Computed values

formula; space group; case; method; remark; result
MgLa2N2; I4/mmm, no. 139; (110) facet, film thickness 10.6 Å; r²SCAN+SOC; doubtful: it includes the strain energy of another functional's geometry; specific surface energy 0.74 J/m²
HfZrN; P2/m, no. 10; -; r²SCAN+SOC; -; near-Fermi-level density of states (DOS, window half-width ≈ 0.4 eV) 0.629 states/eV per atom
ZrSSe; Pmn21; sheet, 3 layers; r²SCAN+D3(BJ); -; harmonic average of the effective mass of holes over crystal directions 0.238 m₀
Co2PtNi2; -; film, in (10-11) orientation,, ca. 9 Å thick, in the ordered crystal's own setting; PBEsol; -; "a 2.566 Å; unit-cell edge length b 20.49 Å; average distance from each atom to its closest neighbor 2.403 Å; height difference Δz between the highest and lowest atoms 7.858 Å"
SrPd2In; P6_3/mmc, no. 194; (10-10) facet, film thickness 11.9 Å; MS1; doubtful: it includes the strain energy of another functional's geometry; specific surface energy 1.12 J/m²
KRhF6; R-3, no. 148; (11-20) facet, film thickness 7.5 Å; r²SCAN; -; electron affinity (EA) 7.91 eV
RuAl8; I4/mmm, no. 139; (110) facet, film thickness 11.9 Å; PBEsol; -; specific surface energy 1.21 J/m²
Pt2CoNiAl6; Pm, no. 6; -; r²SCAN; -; E_form -0.79 eV/atom